Calculated properties

1. (100)-oriented Ag₂S surface (space group P4₃2₁2), 8.9 Å film: PET-MAD-S 1.6 (machine-learned potential) surface energy σ 0.3 J/m2
2. (100)-oriented InScO₃ surface (space group C2/m), 11.6 Å film: vdW-DF-C09 (remark: doubtful: it includes the strain energy of another functional's geometry) surface energy σ 1.3 J/m2
3. (100)-oriented LaPt₂GeSi surface (space group P4/nmm), 6.5 Å film: PW91 (remark: doubtful: it includes the strain energy of another functional's geometry) surface energy σ 1.2 J/m2
4. InGaAs2 (space group Pmn21), (100) surface, 4.2 Å film: GGA-PBEsol surface energy σ 0.5 J/m2
5. Hf2TaC3 (space group Immm), (010) surface, 9.1 Å film: r²SCAN surface energy σ 1.8 J/m2
6. (111)-oriented antifluorite Li₂S surface, 6.6 Å film: PW91 (remark: doubtful: it includes the strain energy of another functional's geometry) surface energy σ 0.3 J/m2
7. (010)-oriented orthorhombic FeB₄ surface, 7.9 Å film: r2SCAN+rVV10 (remark: doubtful: it includes the strain energy of another functional's geometry) surface energy σ 4.1 J/m2
8. NiVTe4 (space group P21/m), (010) surface, 5.4 Å film: PET-OMat-S (machine-learned potential) surface energy σ 0.4 J/m2
9. (010)-oriented beta-FeB surface (space group Pnma), 7.4 Å film: GGA-PBE surface energy σ 3.1 J/m2
10. (110)-oriented fcc Cu surface, 6.3 Å film: EAM (force field) surface energy σ 1.5 J/m2; vs expt.: Cu (Fm-3m): mean surface energy 1.72 J/m² (at melting point)
11. (112̄0)-oriented ScInN₂ surface (space group R3̄m), 6.6 Å film: GGA-PBE surface energy σ 1.8 J/m2
12. (110)-oriented orthorhombic SnS surface (space group Pnma), 5.7 Å film: GGA-PBE surface energy σ 0.4 J/m2
13. (100)-oriented MoWSi₄ surface (space group Cmmm), 4.5 Å film: r²SCAN (remark: doubtful: it includes the strain energy of another functional's geometry) surface energy σ 2.3 J/m2
14. (112̄0)-oriented InAlO₃ surface (space group R3m), 6.5 Å film: WC (remark: doubtful: it includes the strain energy of another functional's geometry) surface energy σ 1.5 J/m2
15. (101)-oriented BaCu₂As₂ surface (space group I4/mmm), 11.8 Å film: MS2 (remark: doubtful: it includes the strain energy of another functional's geometry) surface energy σ 0.7 J/m2
16. (010)-oriented β-AuSe surface (space group C2/m), 3.8 Å film: r²SCAN (remark: doubtful: it includes the strain energy of another functional's geometry) surface energy σ 0.6 J/m2